With r²SCAN+rVV10, we obtain for a loss peak (mostly the bend of OH bonded to Hf and Si) in the infrared difference spectrum (after less before, reacting groups only, field normal to the surface, 20 cm-1 line width) of the step O-HfCl3* + iPrOH → O-HfCl2(OiPr)* + HCl (earlier: HfCl4 binds at O-H and loses Cl as HCl) on α-cristobalite SiO2(101) surface with 4.9 single silanol groups per nm² (supercell cross-section 1.6 nm²) (remark: not checked against measurements; the product may have lower forms) an IR intensity loss per cell (equivalent single line of the same peak height) of 110 km/mol.